PBEsol run on rhombohedral LaAlO3 finished: lattice constant a = 5.359 Å, lattice constant c = 13.06 Å, density = 6.559 g/cm³, mean distance to the nearest neighbour = 2.018 Å, mean distance from La to its 12 nearest neighbours = 2.679 Å; vs measured: a = 3.79 Å (pseudo-cubic perovskite, single crystal, pseudo-cubic lattice parameter), density = 6.51 g/cm³ (pseudocubic perovskite, single crystal, 298 K)
r2SCAN+rVV10 run on Ge2Sb2S5, freestanding sheet, bilayer, one layer rotated by 180°, S over deeper-lying S finished: lattice constant a = 3.846 Å, mean distance to the nearest neighbour = 2.668 Å, height between the outermost atoms = 28.25 Å, spacing of the two layers' centres = 15.56 Å
PBEsol run on AgTaO3 (silver tantalate) (R-3c, no. 167) finished: lattice constant a = 5.480 Å, lattice constant c = 13.81 Å, density = 9.345 g/cm³, mean distance to the nearest neighbour = 2.067 Å, mean distance from Ag to its 3 nearest neighbours = 2.368 Å; vs measured: AgTaO3 (perovskite type): density = 9.244 g/cm³ (X-ray cell volume)
PBE run on fluorite-type nickel disilicide finished: lattice constant a = 5.445 Å, density = 4.726 g/cm³, mean distance to the nearest neighbour = 2.358 Å, mean distance from Ni to its 8 nearest neighbours = 2.358 Å; vs measured: a = 5.4 Å (C1), density = 4.83 g/cm³ (cubic, 298 K)
rev-vdW-DF2 run on VTe2 (vanadium ditelluride), freestanding sheet, bilayer, one layer rotated by 180°, Te directly above V finished: lattice constant a = 3.576 Å, mean distance to the nearest neighbour = 2.704 Å, height between the outermost atoms = 10.35 Å, spacing of the two layers' centres = 6.845 Å
rev-vdW-DF2 run on ordered GeSe0.5S0.5 (Pmc21, no. 26) finished: lattice constant a = 3.789 Å, lattice constant b = 4.353 Å, lattice constant c = 10.82 Å, density = 4.768 g/cm³, mean distance to the nearest neighbour = 2.486 Å, mean distance from Ge to its 3 nearest neighbours = 2.533 Å
PBE+D3(BJ) run on Cd2AsBr, freestanding sheet finished: lattice constant a = 4.459 Å, mean distance to the nearest neighbour = 2.646 Å, height between the outermost atoms = 3.854 Å
PBEsol run on CoRhRuTa (Pmmm, no. 47) finished: lattice constant a = 3.738 Å, lattice constant b = 3.770 Å, lattice constant c = 3.811 Å, density = 13.72 g/cm³, mean distance to the nearest neighbour = 2.655 Å, mean distance from Ta to its 12 nearest neighbours = 2.668 Å